Simulation summary

Compound  System  Theory  Remark  Result
near-interfacial V_O in an amorphous HfO2/InGaZn4O7 bilayer, both layers amorphous  layer: amorphous HfO2, distance from interface 1: 1.0 Å, bonded atoms: 2 Hf + 1 Zn, Fermi level: VBM of a-InGaZn4O7, reference: O2 molecules  HSE  one site in one model; not checked against measurements  formation energy for a defect charge of 0 5.27 eV
SiBrI2 on the Si/Ti-terminated C54 TiSi2(131) surface (a < b < c setting)  -  r²SCAN+rVV10//rev-vdW-DF2  the same calculation in rev-vdW-DF2 missed its lab check; some starts fell apart, so it may be short-lived  formation energy relative to HBr(g), SiH4(g), HI(g) and H2(g) -4.86 eV
substitutional N on the O site in amorphous In-Ga-O (In:Ga = 2:1)  for EF at the conduction band minimum and ½N2 and ½O2 reservoirs, at the oxygen site formerly bound to gallium at 1.85 and 1.87 Å and indium at 2.30 Å  HISS  a learned potential made the glass; not checked against measurements, and a related check on crystals missed; a single hole may be bound too weakly; one site in one model; may include the glass's own relaxation  energy of formation for charge state 0 4.39 eV
one excess H2O in molecular or dissociated (2 OH) form in a-InGaZnO (In/Ga/Zn = 1/1/4)  mean over sites beside voids, Fermi level at the conduction band minimum, against water vapour  HSE  a learned potential made the glass; not checked against measurements, and a related check on crystals missed; without dispersion  formation energy (charge 0, as two hydroxyls) -1.04 eV; formation energy (charge 0, as a whole molecule) -0.36 eV
SiICH2CHCH2 adsorbed on Si-terminated IrSi(011) (axes b < a < c)  -  r²SCAN+rVV10//rev-vdW-DF2  the same calculation in rev-vdW-DF2 missed its lab check  formation energy relative to CH4(g), SiH4(g), HI(g) and H2(g) -0.51 eV
vacant O site in amorphous In2O3  mean over 8 sites with 3 In around the O site, Fermi level at the conduction band minimum, against ½O2  HSE  a learned potential made the glass; not checked against measurements; some of its traps are shallow in r2SCAN, and may ionise in a larger cell  energy of formation for charge state 0 3.09 eV
N on O's site in amorphous InGaZnO4  at an O site originally bonded to Ga at 1.83 Å, Ga at 1.85 Å, Zn at 1.96 Å, Fermi level at the conduction band minimum, against ½N2 and ½O2  HISS  a learned potential made the glass; not checked against measurements, and a related check on crystals missed; one site in one model  energy of formation for charge state +1 6.49 eV; energy of formation for charge state -1 3.83 eV
amorphous indium gallium zinc oxide (In:Ga:Zn = 2:1:3 in atomic ratio) with interstitial oxygen  at a site where it rests at charge 0 as a peroxide ion, with O bonded to Zn at 2.01 Å, Zn at 2.01 Å, Zn at 2.05 Å, and O bonded to Zn at 1.92 Å, In at 2.20 Å, Fermi level at the conduction band minimum, against ½O2  HSE  a learned potential made the glass; not checked against measurements, and a related check on crystals missed; one site in one model  energy of formation for charge state 0 0.76 eV; energy of formation for charge state -2 -0.96 eV
an O vacancy near the interface of amorphous HfO2 on amorphous InGa3Zn2O8  0.7 Å into the amorphous InGa3Zn2O8 from interface 1, at a site bonded to 1 Ga + 1 Hf + 1 Zn, Fermi level at the VBM of amorphous InGa3Zn2O8, against O2 molecules  r²SCAN  one site in one model; includes a wider rearrangement of the stack; not converged with the cell's size; not checked against measurements  formation energy for a defect charge of +1 1.93 eV
Al(N(CH3)2)(Me-amd) adsorbed on Al-terminated RuAl(100)  Me-amd: N,N'-dimethylacetamidinate  optB88-vdW//rev-vdW-DF2  the same calculation in rev-vdW-DF2 missed its lab check  E_form using solid Al and CH4, NH3 and H2 gases as references 3.06 eV
cyclo-[C(C(C)(CH3))CCC(C)CHCH] on Ru(0001)  -  optB88-vdW//rev-vdW-DF2  the same calculation in rev-vdW-DF2 missed its lab check  formation energy (reference species: CH4(g), H2(g)) 10.60 eV
interstitial O in amorphous In-Ga oxide (In:Ga = 1:1)  at a site where it rests at charge 0 as a peroxide ion, with O bonded to Ga at 1.92 Å, In at 2.27 Å, and O bonded to Ga at 1.91 Å, Ga at 2.05 Å, Fermi level at the conduction band minimum, against ½O2  HSE06 (relaxed in HSE06)  a learned potential made the glass; not checked against measurements, and a related check on crystals missed; one site in one model  energy of formation for charge state 0 0.87 eV; energy of formation for charge state -1 0.64 eV; energy of formation for charge state -2 -0.51 eV
Ir(211) with adsorbed CHCH2CH2C  -  rev-vdW-DF2  this method missed its lab check  formation energy (reference species: CH4(g), H2(g)) 2.26 eV
Cu(111) with adsorbed CHNH  -  r²SCAN+rVV10//rev-vdW-DF2  the same calculation in rev-vdW-DF2 missed its lab check  reaction energy to form it from the gases CH4, NH3 and H2 2.35 eV
cyclo-CH(O)CHCHCHCH adsorbed on Ni(111)  -  rev-vdW-DF2  this method missed its lab check  reaction energy to form it from the gases H2O, CH4 and H2 5.19 eV
interstitial H near the interface of amorphous HfO2 on monolayer WSe2  6.7 Å into the amorphous HfO2 from interface 2, bonded to 1 O at charge +1, bonded to 2 Hf at charge -1, Fermi level at the VBM of monolayer WSe2, against H2 molecules  HISS  one site in one model; not checked against measurements  formation energy for a defect charge of +1 -0.76 eV; formation energy for a defect charge of -1 2.30 eV